Calculated properties

CsBr (Fm-3m), fixed CsI cell | DFT-r2SCAN | mean electron effective mass 0.41 m_e
LiPt7 (Fm-3m) | DFT-PBEsol | phonon-limited resistivity at 300 K 9.6 μΩ cm
RuZr3N4 (I4/mmm) | DFT-PBEsol | bulk modulus 275 GPa
C14 ScOs2 | PET-OMAD-S (machine-learned potential) (remark: without LO-TO splitting) | highest zone-center phonon frequency 259 cm-1
alpha-GeTe, biaxial ε∥ = +2%, (11-20) plane | DFT (LDA) | energy relative to the unstrained cell 6.588 meV/atom | mean in-plane stress, positive in tension 1.883 GPa
IrO2 (P42/mnm) | DFT-PBEsol | density of states within about 0.2 eV of the Fermi level 0.474 states/eV per atom | Drude plasma energy (mean over directions) 3.939 eV | Drude plasma energy (in the basal plane) 4.252 eV | Drude plasma energy (along c) 3.225 eV | resistivity times mean free path, ρλ (mean over directions) 11.92 10⁻¹⁶ Ω m² | resistivity times mean free path, ρλ (in the basal plane) 10.66 10⁻¹⁶ Ω m²
AlN, biaxial ε∥ = +2%, (0001) plane | DFT-PBEsol | strain normal to the (0001) plane -1.261 %
AuIn2 (Fm-3m), under 4 GPa pressure | optB88-vdW | density of states within about 0.2 eV of the Fermi level 0.341 states/eV per atom | mean Fermi velocity 11.76 10⁵ m/s